{"compound": "O vacancy near the a-Al2O3/SnO(001) interface", "system": "7.6 Å into the SnO from interface 2, at a site bonded to 4 Sn", "method": "HISS", "remark": "one site in one model; one charge is only metastable; not converged with the cell's size; the same calculation in HSE06 missed its lab check", "(+2/+1) charge transition level above the VBM of SnO [eV]": -0.26}